DFT results

PBEsol predicts that tetragonal Ba₂SrAg (#99) (at the lattice parameters of Ba₂SrZn) has a bulk resistivity × MFP, basal plane of 25.22 10⁻¹⁶ Ω m² and a ρλ along the c-axis of 32.16 10⁻¹⁶ Ω m².
PBEsol+DMFT predicts that triclinic CoSnCl₅F (#1) has a long-time d-shell moment in the paramagnet (maximum over sites) of 2.968 Bohr magnetons and a max. d-shell μ_inst of 2.979 Bohr magnetons.